Relaxed structures from a DFT study of Ca on Hf's site next to Sn on Hf's site in HfO2 (P21/c)

They can include metastable forms, forms that only their symmetry keeps from distorting, and reference structures, such as a clean host or a free molecule. Many lattices were held, and may come from another functional. Learned potentials proposed many of the starting structures, and made any amorphous part.

A supercell with the defect (1 Ca, 46 Hf, 96 O and 1 Sn atoms, charge -2), relaxed in r2SCAN:
144
Lattice="-4.2489 10.3633 -5.2169 4.2489 10.3633 5.2169 11.0918 -5.1816 -5.2374" pbc="T T T"
Ca 7.77 5.315 -8.954
O 6.059 6.571 -7.868
O 6.548 3.74 -7.696
O 6.694 9.042 -7.743
O 8.48 0.877 -7.057
O 3.332 6.02 -7.017
O 8.477 11.242 -7.042
O 8.543 6.068 -6.915
Hf 5.108 4.973 -6.771
Hf 5.104 10.127 -6.767
Hf 7.292 2.364 -6.328
Hf 7.312 7.509 -6.342
Hf 2.202 7.55 -6.316
O -1.227 8.622 -6.077
O 8.995 -1.686 -6.032
O 9.009 3.44 -6.02
O 3.911 3.46 -6.031
O 3.91 8.633 -6.04
O 9.02 8.652 -6.035
O 10.77 -3.857 -5.443
O 10.853 1.265 -5.361
O 5.723 11.613 -5.35
O 10.821 11.578 -5.357
O 5.729 1.253 -5.345
O 0.61 6.417 -5.339
O 5.731 6.423 -5.307
O 10.882 6.443 -5.327
O 0.628 11.594 -5.336
O 6.231 3.923 -5.106
O 1.095 9.061 -5.082
O 6.219 9.107 -5.127
O -2.156 12.216 -4.46
O 8.043 1.703 -4.416
O 2.936 6.909 -4.421
O 8.025 6.929 -4.383
O 2.93 12.078 -4.421
O 8.036 12.077 -4.432
Sn -0.489 7.896 -4.222
Hf 9.763 7.974 -4.151
Hf -0.471 13.169 -4.151
Hf 9.76 13.171 -4.158
Hf 9.807 -2.419 -4.14
Hf 4.665 2.814 -4.143
Hf 9.758 2.805 -4.146
Hf 4.665 7.99 -4.145
Hf 4.644 13.153 -4.148
Hf 6.883 0.204 -3.698
Hf 11.99 0.224 -3.728
Hf 1.772 5.401 -3.693
Hf 6.867 5.399 -3.704
Hf 11.98 5.406 -3.712
Hf 1.736 10.554 -3.67
Hf 6.876 10.571 -3.72
Hf 11.967 10.558 -3.723
Hf 6.866 15.758 -3.709
O 8.595 -0.892 -3.423
O 3.496 4.336 -3.441
O 8.584 4.314 -3.426
O -1.415 9.406 -3.36
O 3.506 9.51 -3.435
O 8.594 9.493 -3.431
O 3.475 14.672 -3.438
O 8.566 14.676 -3.442
O 10.402 11.641 -2.757
O 5.308 1.332 -2.729
O 10.409 1.328 -2.746
O 5.301 6.528 -2.72
O 10.396 6.506 -2.732
O 0.205 6.587 -2.742
O 0.214 11.73 -2.712
O 5.322 11.697 -2.743
O 5.291 16.883 -2.732
O 5.791 -1.335 -2.488
O 5.793 3.846 -2.506
O 10.887 3.846 -2.507
O 0.676 3.881 -2.5
O 5.81 9.027 -2.514
O 10.901 9.007 -2.511
O 0.688 14.234 -2.488
O 5.778 14.204 -2.509
O 0.876 9.128 -2.357
O 2.502 0.861 -1.812
O 7.622 0.855 -1.809
O 7.602 6.034 -1.792
O 2.501 6.059 -1.808
O 12.713 6.062 -1.828
O 7.617 11.225 -1.81
O 2.56 11.283 -1.816
O 2.499 16.404 -1.822
Hf 4.208 -0.221 -1.522
Hf -0.902 4.967 -1.514
Hf 4.234 4.976 -1.531
Hf 9.331 4.962 -1.531
Hf -0.888 10.119 -1.525
Hf 9.339 10.145 -1.541
Hf 4.24 10.16 -1.543
Hf -0.904 15.315 -1.525
Hf 4.208 15.321 -1.544
Hf 1.333 2.376 -1.065
Hf 6.436 2.36 -1.091
Hf 11.54 2.374 -1.108
Hf 1.344 7.594 -1.086
Hf 6.44 7.559 -1.094
Hf 11.556 7.556 -1.092
Hf 1.327 12.736 -1.091
Hf 6.454 12.748 -1.1
Hf 1.266 17.922 -1.121
O 3.077 3.479 -0.864
O 8.159 3.442 -0.831
O 13.192 3.503 -0.824
O 3.095 8.644 -0.805
O 8.167 8.627 -0.826
O 3.047 13.836 -0.803
O 4.871 6.443 -0.111
O 9.974 6.438 -0.124
O 4.887 11.629 -0.133
O 0.155 19.358 -0.014
O 0.241 3.948 0.104
O 5.379 3.929 0.095
O 10.45 3.925 0.103
O 5.39 9.118 0.092
O 10.466 9.108 0.107
O 0.252 14.268 0.116
O 5.372 14.292 0.105
O 0.231 9.098 0.151
O 2.075 6.93 0.815
O 7.18 6.91 0.804
O 12.284 6.908 0.798
O 2.095 12.077 0.803
O 7.191 12.099 0.801
O 2.024 17.228 0.759
Hf 3.799 8.008 1.079
Hf 8.9 7.989 1.079
Hf 3.801 13.178 1.085
Hf 5.998 5.393 1.518
Hf 6.011 10.591 1.505
O 2.642 4.361 1.778
O 2.609 9.5 1.799
O 7.743 9.511 1.779
O 2.613 14.671 1.806
O 4.43 6.532 2.49
O 4.454 11.705 2.462
O 4.938 9.046 2.673
Hf 3.357 10.155 3.701
